Q: What does PBE give for the tungsten oxide WO3 (space group Pbca, no. 61) (ε_[001] = +1%, uniaxial) (remark: doubtful)?
A: The hole mass (harmonic mean over directions) is 1.675 m_e.

Q: What does AM05 give for the ruthenium bismuth iron oxide RuBiFe2O6 (space group R3, no. 146) (3 GPa)?
A: The density of states within about 0.2 eV of the Fermi level is 0.532 states/eV per atom, the spin polarisation near the Fermi level is -85.59 % and the largest spin moment on one atom is 3.408 μB.

Task: estimate the PBEsol result for TiSi2O6 (space group C222) (at 3 GPa) (remark: doubtful).
Answer: mean distance from the Ti site to its 4 nearest neighbours 1.790 Å

Task: estimate the PBE result for natrite (Na2CO3) ((010)-plane biaxial strain: +2%).
Answer: electron effective mass 0.61 m_e

Q: What does PBE give for wurtzite InSb (remark: doubtful)?
A: The elastic constant C44 is 15.75 GPa, the Poisson's ratio (Hill average) is 0.291, the Vickers hardness (empirical estimate) is 2.779 GPa, the longitudinal speed of sound in a polycrystal is 3.385 km/s, the transverse speed of sound in a polycrystal is 1.839 km/s and the elastic Debye temperature is 184.8 K.
Experimentally, InSb (F-43m) has a longitudinal speed of sound of 3.4 km/s, a transverse speed of sound of 1.91 km/s (293 K) and a Debye temperature of 203 K. Experimentally, InSb (sphalerite, F-43m) has a Poisson's ratio of 0.27. Experimentally, InSb (zincblende, F-43m) has a Knoop hardness of 223 kgf/mm² (300 K).

Q: What does LDA give for the indium gallium phosphide In2GaP3 (space group Cm, no. 8) (biaxially strained by -1.5% in the (001) plane, cell otherwise fixed)?
A: The hole mass (harmonic mean over directions) is 0.169 m_e, the energy relative to the unstrained cell is 6.308 meV/atom and the mean in-plane stress, positive in tension is -2.946 GPa.

Q: What does PET-OMat-S (machine-learned potential) give for ordered InP0.2As0.8 (space group I-4m2, no. 119) (ε_[110] = -1.5%, uniaxial)?
A: The volume is 28.9 Å³/atom.

Q: What does SevenNet-0 (machine-learned potential) give for a sheet of HfZr2S6 (+0.75% uniaxial strain in its plane, at right angles to a shortest lattice vector)?
A: The energy relative to the unstrained cell is 0.410 meV/atom and the uniaxial stress, positive in tension is 0.440 N/m.